Computed values

Compound, Space group, Case, Functional, Remark, Result, experimental value
RuCo₂Ni₂Al₅, Amm2, -, PET-OMat-S (machine-learned potential), -, lowest zone-centre optic mode frequency (negative when imaginary) 92.56 cm^-1, -
BaNiO3, P63mc, "(11-20) surface, 5.6 Å film", HSE12, -, ionization potential (IP) 6.35 eV, -
Sr₂CdO₃, Immm, "V_{O}× (site 2 of 2), 30-atom cell, from the pure elements", r2SCAN+D4, -, formation energy 4.99 eV, -
TlSe-type InGaSe₂, I4/mcm, "(100)-oriented surface, 12.2 Å film", hybrid DFT (HSE06), -, theoretical bandgap energy 0.00 eV, -
LaScPt₂Ge₂, P-3m1, -, WC, -, DOS near EF (about ±0.2 eV) 0.385 states/eV per atom, -
MgCrGaS4, Imma, "neutral Ga-on-Cr antisite, 28-atom cell, from the pure elements", DFT (LDA), doubtful: it includes the strain energy of another functional's geometry, formation energy 0.16 eV, -
NbPt4Pd2, -, "(110) film, about 11 Å thick (on the ordered crystal's own axes), with Zn for the outermost Pd", DFT-PBEsol, -, DOS near EF (about ±0.2 eV) 0.634 states/eV per atom, -
CoPS, Pmn2₁, "(010)-oriented surface, 17.5 Å film", r2SCAN+rVV10, -, vacuum work function 5.21 eV, -
NbNiB, P-62m, -, r2SCAN+rVV10, -, DOS near EF (about ±0.4 eV) 0.534 states/eV per atom, -
In₄Al₂P₅As, Pmm2, "Ti_{Al} (site 1 of 2), 1 in 4", DFT (r2SCAN), -, "unit-cell parameter a 4.128 Å; cell parameter along the b axis 4.123 Å; lattice parameter c 17.27 Å; doped-site bond distance d_avg, averaged over the 4 nearest neighbours 2.472 Å; per-atom volume change ΔV/V0 0.972 %", -
hematite (Fe₂O₃), -, "(11-20)-oriented surface, 9.4 Å film", DFT-PBEsol, doubtful, vacuum work function 5.48 eV, Fe2O3 (R-3c): work function = 5.4 eV
La₃Rh₇Au₂, C2/m, "La_{Au}×, 36-atom cell", hybrid DFT (HSE06), -, DOS near EF (about ±0.4 eV) 0.466 states/eV per atom, -
FrRb₃Te₂, P-4m2, "V_{Rb}× (site 3 of 3), 24-atom cell", DFT-PBEsol, -, net magnetic moment of the simulation cell (spin only) 0.967 μ_B; largest local spin magnetic moment μ_spin 0.156 μ_B, -
WRh₂Al, P4/mmm, "V_{Rh}×, 32-atom cell", DFT-PBEsol, -, DOS near EF (about ±0.4 eV) 0.424 states/eV per atom, -
In2Al2N3P, Pm, "C substituting for N (site 1 of 3), 1 in 12", DFT-PBEsol, -, DOS near EF (about ±0.4 eV) 0.128 states/eV per atom, -
Cr₄Sn, I4/m, -, MACE-MPA-0 (machine-learned potential), -, cell volume per atom 13.3 Å^3/atom, -